Simulation summary

At the RPBE level, the (111) surface of MnFeGa2 (P4/mmm) shows an adsorption energy of N by RPBE of 0.23 eV.
At the RPBE level, YNi5Si3 (No. 62) shows an adsorption energy of N by RPBE of -1.07 eV.
According to RPBE, the (0001) face of La5Ge3 (No. 193) has an adsorption energy of N by RPBE of -2.43 eV.
According to RPBE, the (100) face of LiY3Te4 (No. 139) has an adsorption energy of N by RPBE of 0.46 eV.
At the RPBE level, the (010) face of ZrGa2 (No. 65) shows an adsorption energy of N by RPBE of -0.48 eV.
At the RPBE level, the (20-1) face of La2PdGa3 (No. 8) shows an adsorption energy of N by RPBE of -1.05 eV.
According to RPBE, the (131) surface of CaCuSn3 (Cmmm) has an adsorption energy of N by RPBE of 0.80 eV.
According to RPBE, the (001) face of La5CS4 (No. 87) has an adsorption energy of N by RPBE of -1.51 eV.
At the RPBE level, the (100) face of TiOF (titanium(III) oxyfluoride) (No. 14) shows an adsorption energy of N by RPBE of 0.02 eV.
According to RPBE, the (112) face of RuIr3 (No. 139) has an adsorption energy of N by RPBE of -0.18 eV.
According to RPBE, the (112) face of La3Au4In7 (No. 12) has an adsorption energy of N by RPBE of -0.20 eV, an adsorption energy of O by RPBE of -1.05 eV and an adsorption energy of N less that of O by RPBE of 0.85 eV.
According to RPBE, the (001) surface of FeCo4Ga3 (P4/mmm) has an adsorption energy of N by RPBE of 0.75 eV.
According to RPBE, ScZr2N3 (No. 71) has an adsorption energy of N by RPBE of 0.90 eV.
At the RPBE level, the (121) face of Pr3Ag4Sn4 (No. 71) shows an adsorption energy of N by RPBE of -0.29 eV.
At the RPBE level, the (001) face of TbCo2Ge2 (No. 139) shows an adsorption energy of N by RPBE of -0.34 eV, an adsorption energy of O by RPBE of -1.13 eV and an adsorption energy of N less that of O by RPBE of 0.792 eV.
According to RPBE, the (100) face of rock-salt scandium monoantimonide (No. 225) has an adsorption energy of N by RPBE of 0.69 eV.
At the RPBE level, the (010) face of Ba5In2O2 (No. 12) (remark: relaxed again to a volume 10% larger than its try's) shows an adsorption energy of N by RPBE of 0.14 eV.
At the RPBE level, the (010) surface of CrB-type SrSi (Cmcm) shows an adsorption energy of N by RPBE of -0.41 eV.
At the RPBE level, the (130) surface of Ca2ZnAs2 (Cmc21) shows an adsorption energy of N by RPBE of 1.02 eV.
At the RPBE level, the (001) face of Pr4Ni3Zn (No. 25) shows an adsorption energy of N by RPBE of -0.85 eV.
At the RPBE level, the (110) face of L21 Ni2ZrGa shows an adsorption energy of N by RPBE of -1.53 eV.
According to RPBE, the (110) surface of Mn2ScO4 (Imma) has an adsorption energy of N by RPBE of 1.42 eV.
At the RPBE level, La3Zn11 (No. 71) (remark: −1.04 eV on another face) shows an adsorption energy of N by RPBE of -0.76 eV.
According to RPBE, the (310) face of Sc6As2S (No. 12) has an adsorption energy of N by RPBE of -3.22 eV.
According to RPBE, Y2Cu5Al5 (No. 47) has an adsorption energy of N by RPBE of -1.16 eV.
According to RPBE, HgPb3 (P4/mmm) (remark: relaxed again to a volume 8% larger than its try's) has an adsorption energy of N by RPBE of 2.26 eV.
According to RPBE, the (110) face of inverse Heusler Fe2CoSi (No. 216) has an adsorption energy of N by RPBE of -0.57 eV.
At the RPBE level, the (10-10) surface of InMo3Te3 (P63/m) (remark: relaxed again to a volume 10% larger than its try's) shows an adsorption energy of N by RPBE of 1.34 eV.
According to RPBE, Hf4O (Cmce) (remark: −3.46 eV on another face) has an adsorption energy of N by RPBE of -2.88 eV.
At the RPBE level, the (100) face of NaCo2Si3 (No. 63) shows an adsorption energy of N by RPBE of -0.85 eV.
According to RPBE, the (110) face of LaZn3In (No. 67) (remark: relaxed again to a volume 8% larger than its try's) has an adsorption energy of N by RPBE of -0.10 eV.